We ran r2SCAN+rVV10 on Ge2SiI6 (space group R-3) and found that its ρ is 4.92 g/cc, its energy relative to the most stable decomposition products is 110 meV atom⁻¹ and its cohesive energy (E_coh) is 2.62 eV per atom. When Ba2MnTaO6 (space group I4/mmm) is calculated with r2SCAN+U, the mean free path at which the normalized cumulative κph reaches 0.5 at 300 K in r²SCAN+U BTE calculations is 26.7 nm and the four-phonon contribution to the total scattering rate of heat-carrying phonons at 300 K (BTE, r2SCAN+U) is 7.4 %.